- pristine (001) facet of m-HfO2, surface O atom (bonded to H and 2 Hf; 0.2 Å above the adsorbate-free surface's top heavy atom) beside reacted HCOOH (split into CHO2 (on Hf) and H (on O)), coverage 0.95 × 10¹⁴ cm⁻²: r²SCAN+rVV10 (remark: the surface is metastable, as it has a lower form; other products may be lower) oxygen–hydrogen bond length 0.96 Å, length of the shortest oxygen–hafnium bond 2.11 Å, maximum bond distance r_max(O–Hf) 2.13 Å